DFT (r2SCAN) run on NiAgF4 (Cmmm) finished: lowest q = 0 optical phonon frequency ν_opt (minus sign if imaginary) = 19.27 1/cm